Simulation summary

stannite-type Cu2HgSiTe4 (under biaxial strain of +1% in the (110) plane) was studied in DFT-PBEsol (remark: without LO-TO splitting), where its highest Γ-point phonon frequency equals 342 cm-1. Within PET-OMat-S (machine-learned potential), MoPt2 (space group Immm) (under biaxial strain of +1.6% in the (100) plane) (remark: without LO-TO splitting) is found to have a highest Γ-point phonon frequency of 169 cm-1. W3CuAl2 (space group P2/m) was studied in EAM (force field) (remark: without LO-TO splitting), where its highest Γ-point phonon frequency equals 286 cm-1. SiGe (space group P3m1) (under biaxial strain of +3% in the (0001) plane) was studied in DFT-HSE06, where its cell volume per atom equals 22 Å^3/atom.